DFT results

Al2AsP (space group P-4m2) by PBE0 -> theoretical energy gap 2.63 eV
tetragonal perovskite barium titanate, biaxially strained by -1% in the (001) plane by GW (G0W0@LDA) -> theoretical energy gap 3.46 eV [measured: BaTiO3 (P4mm): band gap 3.3 eV (n-type)]
KSrLaTeO6 (space group F-43m) by HSE06@PBE -> theoretical energy gap 5.15 eV
ScBa2NbO6 (space group P4/mmm) by PBEsol (remark: doubtful) -> theoretical energy gap 0.48 eV
La3Si2 (space group P4/mbm) by RPBE -> theoretical energy gap 0.00 eV
AlV (space group P-6m2), biaxially strained by +0.75% in the (0001) plane by LDA -> theoretical energy gap 0.00 eV
YScB2S6 (space group R-3) by HSE06 -> theoretical energy gap 2.79 eV
Pb3S2Se (space group I4/mmm), biaxially strained by -0.5% in the (001) plane by HSE06@PBE -> theoretical energy gap 0.48 eV
Al3GaP4 (space group Cm), +3.6% uniaxial deformation along [010] by TASK -> theoretical energy gap 2.15 eV
marcasite-type ruthenium diphosphide by GW (G0W0@LDA) (remark: doubtful: the step to a band edge, which was taken from another method's bands, may not hold here) -> theoretical energy gap 0.64 eV [measured: optical gap 0.8 eV (298 K)]
AlCu (space group P-1), +2% uniaxial deformation along [001] by r2SCAN+D4 -> theoretical energy gap 0.00 eV [measured: unstrained AlCu (body-centered orthorhombic): band gap 0 eV (metallic, no gap)]
normal spinel zinc orthostannate by PBEsol -> theoretical energy gap 0.31 eV